{"compound": "HfTaNb2N4", "space_group": "P2/m", "system": "pressurized to 5 GPa", "method": "r²SCAN", "lattice constant a [Å]": 5.398, "b-axis lattice constant [Å]": 3.123, "cell length c [Å]": 5.412, "density ρ [g cm⁻³]": 11.61, "average nearest-neighbor distance [Å]": 2.189, "minimum first-shell distance around Hf [Å]": 2.186}
{"compound": "WGeSiO6", "space_group": "P2", "system": "-1.5% uniaxial strain along [001]", "method": "GGA-PBE", "lattice constant a [Å]": 4.677, "b-axis lattice constant [Å]": 6.468, "cell length c [Å]": 5.257, "density ρ [g cm⁻³]": 4.291, "average nearest-neighbor distance [Å]": 1.704, "minimum first-shell distance around Si [Å]": 1.635}
{"compound": "Ga6AlAs7", "space_group": "R3m", "system": "+1.5% uniaxial strain parallel to [1-100]", "method": "GGA-PBEsol", "lattice constant a [Å]": 4.047, "cell length c [Å]": 68.46, "density ρ [g cm⁻³]": 5.022, "average nearest-neighbor distance [Å]": 2.454, "minimum first-shell distance around Al [Å]": 2.458, "largest Al–ligand distance in the first coordination shell [Å]": 2.467}
{"compound": "NaLaZr2O6", "space_group": "Amm2", "method": "LDA", "lattice constant a [Å]": 8.219, "b-axis lattice constant [Å]": 5.700, "cell length c [Å]": 5.778, "density ρ [g cm⁻³]": 5.402, "average nearest-neighbor distance [Å]": 2.108, "shortest interatomic distance involving Zr [Å]": 2.014}
{"compound": "lutetium orthotantalate", "space_group": "P-4m2", "system": "pressurized to 2.5 GPa", "experiment": "LuTaO4 (phase not stated) at ambient pressure: density 9.75 g/cm³", "method": "GGA-PBEsol", "lattice constant a [Å]": 3.517, "cell length c [Å]": 5.194, "density ρ [g cm⁻³]": 10.85, "average nearest-neighbor distance [Å]": 2.066, "Lu-site bond length averaged over the 4 nearest neighbours [Å]": 2.121}
{"compound": "10H-zinc monosulfide", "experiment": "a = 3.824, c = 31.2 Å (wurtzite 10H); ZnS (phase not stated): density 4.1 g/cm³ (Ag-activated, small amount)", "method": "GGA-PBE", "lattice constant a [Å]": 3.848, "cell length c [Å]": 31.45, "density ρ [g cm⁻³]": 4.011, "average nearest-neighbor distance [Å]": 2.357, "minimum first-shell distance around S [Å]": 2.357, "largest S–ligand distance in the first coordination shell [Å]": 2.361}
{"compound": "TiVO4", "space_group": "Pc", "method": "GGA-PBEsol", "lattice constant a [Å]": 5.415, "b-axis lattice constant [Å]": 4.562, "cell length c [Å]": 5.399, "density ρ [g cm⁻³]": 4.479, "average nearest-neighbor distance [Å]": 1.854, "angle between the a and c axes of the conventional cell [deg]": 115.2}
{"compound": "ordered CoGe0.4Si0.6", "space_group": "P4/mmm", "method": "GGA-PBEsol", "lattice constant a [Å]": 2.750, "cell length c [Å]": 14.61, "density ρ [g cm⁻³]": 7.879, "average nearest-neighbor distance [Å]": 2.396, "minimum first-shell distance around Co [Å]": 2.340, "largest Co–ligand distance in the first coordination shell [Å]": 2.750}